Computed values

[Boltzmann equation in r2SCAN+rVV10] SrMg2P2 in No. 164: relative coherence contribution to the lattice thermal conductivity at 300 K (BTE, r2SCAN) = 0.96 %, κ_lat anisotropy (most conductive over least conductive direction) at T = 300 K in r2SCAN with a dispersion correction = 1.24, lattice thermal conductivity along the least conductive direction at 300 K (dispersion-corrected r2SCAN) = 6.77 W/mK, mean relative phonon linewidth at 300 K (dispersion-corrected r2SCAN) = 1.1 %, direction-averaged lattice contribution to the thermal conductivity at 300 K from Boltzmann transport theory at the r2SCAN level = 7.86 W/mK
[Boltzmann equation in r2SCAN] ordered Mg0.75Cd0.25S in No. 215: relative coherence contribution to the lattice thermal conductivity at 300 K (BTE, r2SCAN) = 1.83 %, ratio of maximum to minimum directional lattice thermal conductivity at 300 K from the Boltzmann transport equation with the r2SCAN functional = 1.00, κ_lat along the lowest-conductivity axis (T = 300 K, BTE, r²SCAN) = 12.69 W/mK, mean relative phonon linewidth at 300 K (BTE, r2SCAN) = 0.94 %, average lattice thermal conductivity at 300 K (r2SCAN) = 12.7 W/mK
[Boltzmann equation in r2SCAN] ScAsTe in Pnma: relative coherence contribution to the lattice thermal conductivity at 300 K (BTE, r2SCAN) = 3.61 %, ratio of maximum to minimum directional lattice thermal conductivity at 300 K from the Boltzmann transport equation with the r2SCAN functional = 1.70, κ_lat along the lowest-conductivity axis (T = 300 K, BTE, r²SCAN) = 3.39 W/mK, mean relative phonon linewidth at 300 K (BTE, r2SCAN) = 1.08 %, average lattice thermal conductivity at 300 K (r2SCAN) = 4.5 W/mK
[Boltzmann equation in r2SCAN] Li8PdO6 in No. 148: relative coherence contribution to the lattice thermal conductivity at 300 K (BTE, r2SCAN) = 17.05 %, ratio of maximum to minimum directional lattice thermal conductivity at 300 K from the Boltzmann transport equation with the r2SCAN functional = 1.21, κ_lat along the lowest-conductivity axis (T = 300 K, BTE, r²SCAN) = 4.74 W/mK, mean relative phonon linewidth at 300 K (BTE, r2SCAN) = 4.04 %, average lattice thermal conductivity at 300 K (r2SCAN) = 5.06 W/mK
[Boltzmann equation in r2SCAN+rVV10] CuPt2Se4 in No. 10: relative coherence contribution to the lattice thermal conductivity at 300 K (BTE, r2SCAN) = 1.83 %, mean relative phonon linewidth at 300 K (BTE, r2SCAN) = 1.44 %
[Boltzmann equation in r2SCAN] Ca4ZrTi3Ge4O20 in No. 2: relative coherence contribution to the lattice thermal conductivity at 300 K (BTE, r2SCAN) = 32.43 %, ratio of maximum to minimum directional lattice thermal conductivity at 300 K from the Boltzmann transport equation with the r2SCAN functional = 1.29, κ_lat along the lowest-conductivity axis (T = 300 K, BTE, r²SCAN) = 2.46 W/mK, mean phonon Γ/ω (r2SCAN, 300 K) = 3.7 %, direction-averaged lattice contribution to the thermal conductivity at 300 K from Boltzmann transport theory at the r2SCAN level = 2.79 W/mK
[Boltzmann equation in r2SCAN+rVV10] CuZn2GaS4 in No. 121: relative coherence contribution to the lattice thermal conductivity at 300 K (BTE, r2SCAN) = 1.00 %, ratio of maximum to minimum directional lattice thermal conductivity at 300 K from the Boltzmann transport equation with the r2SCAN functional = 1.06, κ_lat along the lowest-conductivity axis (T = 300 K, BTE, r²SCAN) = 17.21 W/mK, mean relative phonon linewidth at 300 K (BTE, r2SCAN) = 1.90 %, r²SCAN+rVV10 κ_l,avg at T = 300 K = 17.57 W/mK
[Boltzmann equation in r2SCAN] ZrNF in No. 14: relative coherence contribution to the lattice thermal conductivity at 300 K (BTE, r2SCAN) = 6.93 %, ratio of maximum to minimum directional lattice thermal conductivity at 300 K from the Boltzmann transport equation with the r2SCAN functional = 2.02, κ_lat along the lowest-conductivity axis (T = 300 K, BTE, r²SCAN) = 4.56 W/mK, mean relative phonon linewidth at 300 K (BTE, r2SCAN) = 2.22 %, direction-averaged lattice contribution to the thermal conductivity at 300 K from Boltzmann transport theory at the r2SCAN level = 7.06 W/mK, direction-averaged κ_L (r2SCAN, 300 K, 20 nm grains) = 4.41 W/mK
[Boltzmann equation in r2SCAN+rVV10] Cu3InTe4 in No. 115: relative coherence contribution to the lattice thermal conductivity at 300 K (BTE, r2SCAN) = 1.08 %, mean relative phonon linewidth at 300 K (dispersion-corrected r2SCAN) = 1.4 %
[Boltzmann equation in r2SCAN] Y2Sc2Tl2O in No. 139: relative coherence contribution to the lattice thermal conductivity at 300 K (BTE, r2SCAN) = 1.41 %, mean relative phonon linewidth at 300 K (BTE, r2SCAN) = 1.46 %
[Boltzmann equation in r2SCAN] Ba2ZnAs2 in Ibam: relative coherence contribution to the lattice thermal conductivity at 300 K (BTE, r2SCAN) = 8.00 %, ratio of maximum to minimum directional lattice thermal conductivity at 300 K from the Boltzmann transport equation with the r2SCAN functional = 1.53, κ_lat along the lowest-conductivity axis (T = 300 K, BTE, r²SCAN) = 1.15 W/mK, mean relative phonon linewidth at 300 K (BTE, r2SCAN) = 2.60 %, average lattice thermal conductivity at 300 K (r2SCAN) = 1.4 W/mK
[Boltzmann equation in r2SCAN] Li2BaSiTe4 in No. 121: relative coherence contribution to the lattice thermal conductivity at 300 K (BTE, r2SCAN) = 3.74 %, ratio of maximum to minimum directional lattice thermal conductivity at 300 K from the Boltzmann transport equation with the r2SCAN functional = 1.31, r2SCAN phonon thermal conductivity κ_ph in the direction of poorest heat conduction at 300 K = 1.60 W/mK, mean relative phonon linewidth at 300 K (BTE, r2SCAN) = 2.55 %, direction-averaged lattice contribution to the thermal conductivity at 300 K from Boltzmann transport theory at the r2SCAN level = 1.93 W/mK
[Boltzmann equation in r2SCAN] SrGa2N2 in No. 166: relative coherence contribution to the lattice thermal conductivity at 300 K (BTE, r2SCAN) = 1.10 %, ratio of maximum to minimum directional lattice thermal conductivity at 300 K from the Boltzmann transport equation with the r2SCAN functional = 1.10, κ_lat along the lowest-conductivity axis (T = 300 K, BTE, r²SCAN) = 14.41 W/mK, mean relative phonon linewidth at 300 K (BTE, r2SCAN) = 1.79 %, direction-averaged lattice contribution to the thermal conductivity at 300 K from Boltzmann transport theory at the r2SCAN level = 14.90 W/mK
[Boltzmann equation in r2SCAN+rVV10] CdGaPS in No. 160: relative coherence contribution to the lattice thermal conductivity at 300 K (BTE, r2SCAN) = 0.28 %, ratio of maximum to minimum directional lattice thermal conductivity at 300 K from the Boltzmann transport equation with the r2SCAN functional = 1.34, κ_lat along the lowest-conductivity axis (T = 300 K, BTE, r²SCAN) = 15.56 W/mK, mean relative phonon linewidth at 300 K (BTE, r2SCAN) = 0.70 %, direction-averaged lattice contribution to the thermal conductivity at 300 K from Boltzmann transport theory at the r2SCAN level = 19.08 W/mK
[Boltzmann equation in r2SCAN] CdIn2GeN4 in No. 121: relative coherence contribution to the lattice thermal conductivity at 300 K (BTE, r2SCAN) = 0.33 %, ratio of maximum to minimum directional lattice thermal conductivity at 300 K from the Boltzmann transport equation with the r2SCAN functional = 1.12, r2SCAN phonon thermal conductivity κ_ph in the direction of poorest heat conduction at 300 K = 33.2 W/mK, mean relative phonon linewidth at 300 K (BTE, r2SCAN) = 0.54 %, direction-averaged lattice contribution to the thermal conductivity at 300 K from Boltzmann transport theory at the r2SCAN level = 35.94 W/mK
[Boltzmann equation in r2SCAN] HfSnO4 in Cmmm: relative coherence contribution to the lattice thermal conductivity at 300 K (BTE, r2SCAN) = 1.00 %, ratio of maximum to minimum directional lattice thermal conductivity at 300 K from the Boltzmann transport equation with the r2SCAN functional = 1.84, κ_lat along the lowest-conductivity axis (T = 300 K, BTE, r²SCAN) = 25.41 W/mK, mean relative phonon linewidth at 300 K (BTE, r2SCAN) = 1.00 %, direction-averaged lattice contribution to the thermal conductivity at 300 K from Boltzmann transport theory at the r2SCAN level = 33.13 W/mK, direction-averaged κ_L (r2SCAN, 300 K, 20 nm grains) = 9.61 W/mK